Calculated properties

## bixbyite In2O3 (Ia-3), Mn on In's site, charge 0, spin 2, on the In site with 6 O at a mean 2.19 Å, about C2 symmetry, nucleus: In with 6 O at 2.14 to 2.25 Å, 3.39 Å from the atom with the most spin, mean of 2 alike
HSE results
remark: the isotropic part lacks core polarization
principal ¹¹⁵In hyperfine coupling constant of smallest magnitude: 6.77 MHz
¹¹⁵In A-tensor principal component (middle in magnitude): 7.21 MHz
principal ¹¹⁵In hyperfine coupling constant of largest magnitude: 8.50 MHz

## InGaZnO4 (P2/m), complex of an O self-interstitial and Zn-site Al, Ga and Zn ordered in rows, charge 0, spin 1/2, about C1 symmetry, nucleus: In with 6 O at 2.16 to 2.23 Å, 3.44 Å from the atom with the most spin
HSE results
remark: this charge is never the stable one; the isotropic part lacks core polarization
principal ¹¹⁵In hyperfine coupling constant of smallest magnitude: 2.33 MHz
¹¹⁵In A-tensor principal component (middle in magnitude): 2.45 MHz
principal ¹¹⁵In hyperfine coupling constant of largest magnitude: 3.46 MHz